AlHf2N MAX phase / r2SCAN+rVV10, quasi-harmonic to first order / r²SCAN mean coefficient of linear thermal expansion (CLTE) between 300 and 1000 K: 7.6 ppm/K / thermal pressure coefficient αK_T at 300 K calculated with r²SCAN: 3.37 MPa/K / thermodynamic Gruneisen parameter γth at T = 300 K from the r2SCAN meta-GGA: 1.47 / mean linear thermal expansion coefficient at 300 K from r2SCAN: 6.8 ppm/K / axial thermal expansivity along a at T = 300 K from r²SCAN: 6.6 ppm/K / linear thermal expansion coefficient along the b axis at 300 K (r2SCAN): 6.6 ppm/K